Q: What does ωB97M-V//r2SCAN+rVV10 give for the reaction Li* + DME(g) → Li(DME)* (DME = 1,2-dimethoxyethane) at a top Li atom (originally bonded to 5 F) on (100) LiF surface (1.18 nm² cell) (remark: not checked against measurements)?
A: The energy of reaction for ligand uptake is -0.66 eV.

Q: What does rev-vdW-DF2//r2SCAN+rVV10 give for the reaction Ga(OH)* + Cl* + H2O(g) → Ga(OH)2* + HCl(g) at a top Ga atom (originally bonded to 3 N and 2 Cl) on GaN(0001), with three Cl for every four top Ga atoms (1.05 nm² cell) (remark: not checked against measurements; the polar slab has an unscreened field)?
A: The energy of reaction for ligand uptake is 0.27 eV.

Q: What does RPBE//r2SCAN+rVV10 give for the reaction Si* + F* + NH3(g) → Si(NH2)* + HF(g) at a top Si atom (originally bonded to 3 N and 1 F) on β-Si3N4(0001) with 6.0 F and 6.0 NH per nm² (1.50 nm² cell) (remark: not checked against measurements)?
A: The energy of reaction for ligand uptake is 1.00 eV.

Q: What does rev-vdW-DF2//r2SCAN+rVV10 give for the reaction Fe* + CH3OH(g) → Fe(OCH3)* + H* (on O) at a top Fe atom (originally bonded to 5 O) on bare α-Fe2O3(01-12) (1.35 nm² cell) (remark: not checked against measurements)?
A: The energy of reaction for ligand uptake is -0.98 eV.

Q: What does HSE06-D3(BJ)//r2SCAN+rVV10 give for the reaction Cu* + Cl* + HBr(g) → CuBr* + HCl(g) at a top Cu atom (originally bonded to 3 Cl) on (110) CuCl surface (1.60 nm² cell) (remark: not checked against measurements; the whole slab distorted, so it may not be the real surface)?
A: The energy of reaction for ligand uptake is -0.29 eV.

Task: estimate the HSE06-D3(BJ)//r2SCAN+rVV10 result for the reaction In* + F* + Htfac(g) → In(tfac)* + HF(g) (tfac = trifluoroacetylacetonate) at a top In atom (originally bonded to 6 F) on (01-12) InF3 surface (1.17 nm² cell) (remark: not checked against measurements).
Answer: energy of reaction for ligand uptake -0.41 eV

Q: What does RPBE//r2SCAN+rVV10 give for the reaction Si(SCH3)* + CH3SH(g) → Si(SCH3)2* + H* (on O) at a top Si atom (originally bonded to 4 O) on amorphous SiO2 at a free-OH density of 1.4 nm⁻² (1.45 nm² cell) (remark: not checked against measurements; a state may be metastable; another Si also takes a fifth neighbour, which the equation doesn't show; one patch of a glass that a learned potential made; the site is in a strained three-membered ring; the surface is metastable, as it has a lower form)?
A: The energy of reaction for ligand uptake is 0.09 eV.

Q: What does RPBE//r2SCAN+rVV10 give for the reaction Hf(NMe2)* + F* + Ga(NMe2)3(g) → Hf(NMe2)2* + GaF(NMe2)2(g) at a top Hf atom (originally bonded to 6 F; already out on the surface, 6.3 Å from its lattice site) on fluorinated m-HfO2(-111), F areal density 18.3 × 10¹⁴ cm⁻² (in a rebuilt form of the surface, 1.31 nm² cell) (remark: not checked against measurements; includes a rearrangement of the surface; the surface has many rebuilt forms, and lower ones may exist; the surface is metastable, as it has a lower form)?
A: The energy of reaction for ligand uptake is 0.52 eV.